## (101) surface of α-cristobalite SiO2 with a single-silanol density of 4.9 nm⁻², etch step (*NH)SiF(CH3)2 + HCl(g) → *NH2 + SiClF(CH3)2(g) (HCl breaking the last Si-N back bond), 1.63 nm² slab model
HSE06-D3(BJ)//r²SCAN+rVV10 results
remark: r2SCAN+rVV10 missed its lab check on barriers; a higher saddle may lie on the way; the saddle covers only a later part of the step; the saddle covers only part of the step
reverse barrier height measured from the adsorbed product state: 0.68 eV

## bare m-HfO2(001) surface, etch step Cl2(g) → Cl (on 1 Hf and 1 O) + Cl (on 2 Hf), with the surface's Hf-O formed, and Hf-O parted (Cl2 breaking its Cl-Cl bond), A = 1.06 nm² per surface cell
HSE06-D3(BJ)//r²SCAN+rVV10 results
remark: not checked against measurements; a barrierless path may exist; a higher saddle may lie on the way; the saddle covers only a later part of the step; the saddle covers only part of the step; the saddle may be that of another motion; the surface is metastable, as it has a lower form
reverse barrier: 0.44 eV